Calculated properties

- MnO (I-4m2): r²SCAN+U mass per unit volume 4.46 g/cm^3, energy relative to competing phases -100 meV atom⁻¹ [experiment: MnO (Fm-3m): density 5.37 g/cm³ (296 K)]
- CaAlSiH (P3m1): PBE mass per unit volume 2.29 g/cm^3, energy relative to competing phases 5 meV atom⁻¹, atomization energy per atom 3.44 eV per atom
- LiNbN2 (P-3m1, #164): r2SCAN mass per unit volume 4.75 g/cm^3, energy relative to competing phases 226 meV atom⁻¹, atomization energy per atom 5.31 eV per atom
- CaCuGe2O6 (C2/c, #15): r2SCAN mass per unit volume 4.80 g/cm^3, energy relative to competing phases 48 meV atom⁻¹, atomization energy per atom 5.01 eV per atom
- Zr3Rh4Ge4 (Immm): r2SCAN mass per unit volume 8.93 g/cm^3, atomization energy per atom 5.84 eV per atom, DOS(E_F) 0.524 per eV per atom
- CaFe2Si2 (I4/mmm): r2SCAN mass per unit volume 4.37 g/cm^3, energy relative to competing phases 27 meV atom⁻¹, atomization energy per atom 4.50 eV per atom, DOS(E_F) 0.37 per eV per atom
- MgFe2Cr3O8 (R-3m, #166): PBE+U mass per unit volume 4.62 g/cm^3
- Zr5S9Cl2 (C2/m, #12): r²SCAN+rVV10 mass per unit volume 3.54 g/cm^3, atomization energy per atom 5.58 eV per atom
- Be2MnO3 (Cmc21, #36): r2SCAN mass per unit volume 3.95 g/cm^3, energy relative to competing phases 50 meV atom⁻¹, atomization energy per atom 5.79 eV per atom
- ZrCo3B2 (R-3m, #166): r2SCAN mass per unit volume 7.98 g/cm^3, energy relative to competing phases 47 meV atom⁻¹, atomization energy per atom 5.86 eV per atom, DOS(E_F) 0.37 per eV per atom
- NbVMo2B4 (Amm2, #38): r2SCAN mass per unit volume 7.67 g/cm^3, energy relative to competing phases 17 meV atom⁻¹, atomization energy per atom 6.59 eV per atom, DOS(E_F) 0.44 per eV per atom
- HfMo2O8 (P-3m1, #164): r2SCAN mass per unit volume 4.54 g/cm^3, energy relative to competing phases -9 meV atom⁻¹, atomization energy per atom 6.22 eV per atom
- defect chalcopyrite CdIn2Te4 (I-4, #82): PBE mass per unit volume 5.43 g/cm^3, energy relative to competing phases -18 meV atom⁻¹, atomization energy per atom 2.53 eV per atom [experiment: density 5.9 g/cm³ (defect chalcopyrite)]
- MnPS3 (C2/m, #12): r2SCAN mass per unit volume 2.81 g/cm^3, energy relative to competing phases -80 meV atom⁻¹, atomization energy per atom 3.76 eV per atom
- BaFe2O4 (P-31m, #162): r²SCAN+U mass per unit volume 4.68 g/cm^3, energy relative to competing phases 7 meV atom⁻¹ [experiment: BaFe2O4 (hexagonal, P63/mmc): density 4.78 g/cm³ (298 K, X-ray)]
- W3Se2Br12 (P-1, #2): r²SCAN+rVV10 mass per unit volume 5.79 g/cm^3, energy relative to competing phases 90 meV atom⁻¹, atomization energy per atom 3.32 eV per atom
- DyPdAl (P-62m, #189): PBE mass per unit volume 8.17 g/cm^3, energy relative to competing phases 9 meV atom⁻¹, DOS(E_F) 0.73 per eV per atom
- Pd5TlAs (P4/mmm, #123): r2SCAN mass per unit volume 11.66 g/cm^3, energy relative to competing phases -57 meV atom⁻¹, atomization energy per atom 4.01 eV per atom, DOS(E_F) 0.15 per eV per atom
- CsInH4 (P4/mmm, #123): r2SCAN mass per unit volume 4.29 g/cm^3, atomization energy per atom 2.13 eV per atom
- CsCoH8 (I-4m2, #119): r2SCAN mass per unit volume 2.58 g/cm^3, energy relative to competing phases 42 meV atom⁻¹, atomization energy per atom 2.46 eV per atom
- La2RhI2 (P-3m1): vdW-DF-cx mass per unit volume 6.25 g/cm^3, energy relative to competing phases 58 meV atom⁻¹, DOS(E_F) 0.62 per eV per atom
- CsLaZn3Te5 (R3m, #160): r2SCAN mass per unit volume 5.36 g/cm^3, atomization energy per atom 3.03 eV per atom
- Ca2CuO3 (Immm): r2SCAN mass per unit volume 4.28 g/cm^3, energy relative to competing phases -6 meV atom⁻¹, atomization energy per atom 5.18 eV per atom [experiment: density 4.28 g/cm³ (single crystal, directly measured density)]
- Ca2Fe3As4 (Ibam, #72): r2SCAN mass per unit volume 5.19 g/cm^3, atomization energy per atom 3.90 eV per atom, DOS(E_F) 0.22 per eV per atom